* ZrO2 (Pca2₁) doped with Ti at 6.25% of the cation sublattice, (001) film, εxx = εyy = -2%, single SQS cell (Zr30Ti2O64): r2SCAN+rVV10 (remark: not checked against measurements) unit-cell parameter a 5.159 Å, b-axis lattice parameter 4.940 Å, lattice parameter c 5.132 Å
* Al2O3/cation-terminated In0.5Ga0.5As(001), Al atom (bonded to 5 O at 1.74 to 2.13 Å; 3.5 Å from the defect's centre; 5.2 Å into the amorphous Al2O3 from the interface) at an O vacancy (charge +2; 5.8 Å into the amorphous Al2O3 from the interface) in a stack: PBEsol ΔSCF on HSE06 geometries (remark: atoms' shifts narrowly missed their lab check; one small model of the interface; the alloy is an ordered stand-in; atoms move off their sites; the frozen core made Al's shifts 12% off in test molecules) Al 2p BE shift vs. the same atom without the defect 0.63 eV, initial-state contribution to the Al 2p core-level shift relative to the same atom without the defect 0.74 eV, final-state relaxation contribution to the Al 2p BE shift vs. the same atom with no defect -0.11 eV
* gas-phase dissociative electron attachment e⁻ + WO2(OMe) → WO2 + OCH3⁻: ωB97M-V//ωB97X-D3(BJ) (remark: not checked against measurements; spin-contaminated) thermodynamic threshold (T = 0 K) 3.39 eV
* aqueous reaction with reactants Si(OH)3(CH3) and H2O and products CH4 and Si(OH)4, 1 M undissociated species in pure water, implicit solvent only: ωB97M-V/SMD//B3LYP-D4 (remark: checked against only a few measurements) change in Gibbs energy on reaction at 25 °C -99.2 kJ/mol, electronic energy change of the reaction -90.0 kJ/mol
* NH2 on the fluorinated β-Ga2O3(010) surface carrying 2.9 terminal and 8.7 bridging F atoms per nm², molecular adsorption, coverage 0.73 nm⁻²: RPBE-D3//r2SCAN+rVV10 (remark: not checked against measurements; the surface is metastable, as it has a lower form) E_ads (negative for stable adsorption) -1.42 eV
* bare Ru(0001) surface, C atom (bonded to 3 H and O) of intact adsorbed MeOH, adsorbate coverage of 0.99 per nm²: r2SCAN on r2SCAN+rVV10 geometries Bader charge on C in the ground state 0.40 e, atoms-in-molecules (AIM) charge on C with the core vacancy present and its charge counted -0.66 e, increase in the adsorbate's Bader electron population with the core hole (an overestimate of the charge transfer) 0.42
* oxygen vacancy (V_O) in amorphous InGaZnO4 quenched at 270 K/ps, S3 (168-atom structural model): HSE06 (relaxed in HSE06) (remark: a learned potential made the glass; not checked against measurements; the RPA puts such levels lower in energy) E_CBM − ε(+2/0), each charge state in its own ground-state site 0.18 eV
* first intermediate of Si–O bond scission in Si(OH)F2-OSiH3 (SiO2 cluster model) by aqueous H2F3⁻, 3 further explicit waters, etchant at 1 mol/L, associative path; at this point: adduct: ωB97M-V/SMD//B3LYP-D4 Wiberg index of the scissile Si–O bond to the leaving group 0.64, intrinsic atomic orbital (IAO) charge on the Si center 1.99 e, net atomic charge of the leaving O from IAO population analysis -1.01 e
* amorphous SiO2 with 4.1 OH per nm², dichlorobis(cyclopentadienyl)hafnium adsorbed on a full inhibitor layer of bis(dimethylamino)dimethylsilane (bound by SiMe2(NMe2)2 + H* → SiC4H12N* + C2H7N; 2.1 per nm²), less one molecule per cell,, 1.45 nm² cell, gas at 10 Pa: transition-state theory on ωB97M-V//r2SCAN+rVV10 (remark: not checked against measurements; one patch of a glass that a learned potential made; the reference layer relaxed to a lower form; the slab has a lower form; with estimated vibrations) log10 θ_mol,eq (fractional, non-reactive) at 250 °C -5.2
* substrate-free ZrO2 film 6 cation layers thick, cut parallel to the (001) plane of the tetragonal P42/nmc crystal, indices referred to a 3.6 × 3.6 × 5.2 Å cell, in-plane lattice parameters optimized, as-cut areas used, clean surfaces: r2SCAN+rVV10 (remark: this method missed its lab check; the film left that phase as it relaxed, and what it became depends on the search) interlayer relaxation between cation layers 1 and 2 relative to the bulk (numbered from the surface, averaged over both faces) -4.9 %, interlayer relaxation between cation layers 2 and 3 relative to the bulk (numbered from the surface, averaged over both faces) 5.8 %, interlayer relaxation between cation layers 3 and 4 relative to the bulk (numbered from the surface, averaged over both faces) -5.3 %
* SiCl2CH3* dissociation to SiClCH3* + Cl* on the CoSi(100) surface exposing both Co and Si: RPBE//rev-vdW-DF2 (remark: the top lies below the separated reactants or products) activation barrier relative to the adsorbed reactant 0.10 eV
* Ni adatom on Cu(111): transition-state theory on r2SCAN+rVV10 (remark: this method missed its lab check on barriers; only a scale, as the barrier is under 3 kT) jump rate per path along the easiest diffusion direction at 25 °C 2.6e+11 s⁻¹, jump rate per path along the easiest diffusion direction at 100 °C 4e+11 s⁻¹, jump rate per path along the easiest diffusion direction at 250 °C 6.5e+11 s⁻¹, jump rate per path along the easiest diffusion direction at 400 °C 8.5e+11 s⁻¹
* W2N (fcc metal with ordered N in half of its octahedral holes)(001) / fcc Rh(111) junction, stack given from the bottom upwards, 5:15 matched surface cells, coherency strain up to 1.5%, azimuthal misorientation 4° between successive crystals' close-packed rows: LAK + Landauer transport (remark: the same calculation in r2SCAN missed its lab check on sharp joins of pure metals; an idealized interface; may not be converged) specific resistance (resistance × area) 2.29 fΩ m², avg. electron reflectance as seen from the bottom W2N side 56.0 %, mean electron reflectivity seen from the upper Rh 86.2 %, specific Landauer conductance (per unit area) 0.3102 ×10¹⁵ S/m²
* gas-phase ion-pair formation e⁻ + B(SMe)3 → B(SMe)2⁺ + SMe⁻ + e⁻: B2GP-PLYP-D3(BJ)//ωB97X-D3(BJ) (remark: not checked against measurements) thermodynamic threshold (T = 0 K) 8.78 eV
* amorphous mixed oxide of indium, gallium and zinc in the atomic proportions 3:2:1, In atom (neighbours O at 2.13, 2.17, 2.23, 2.25, 2.27 and 2.29 Å; nearest metal Ga at 3.16 Å; 5.07 Å from the defect) at an O vacancy (charge +1; the missing O was bonded to 1 In, 2 Ga and 1 Zn; nearest metals In at 2.0 Å, Ga at 2.0 Å, Zn at 2.5 Å, Ga at 2.5 Å and Ga at 3.5 Å): HSE06 on r2SCAN geometries (remark: a learned potential made the glass; this form is never the stable one in HSE06) integrated s spin density within the atom's PAW sphere 0.001 electrons, α minus β p-electron population in the atom's PAW sphere 0.000 electrons, local d spin magnetization in the PAW sphere 0.000 electrons
* a free-standing (10-10) film of 4 cation layers cut from α (corundum, R-3c) Al2O3, indexed on a 4.8 × 4.8 × 13.0 Å cell, bare: one-shot HSE06 on r2SCAN+rVV10 orbitals and geometries (remark: not checked against measurements; the film left that phase as it relaxed, and what it became depends on the search; the k-mesh can miss a band edge) two-surface average ionization energy (IE) 8.07 eV, electron affinity χ (two-surface average) 2.84 eV, calculated band gap Eg (counting any surface states) 5.24 eV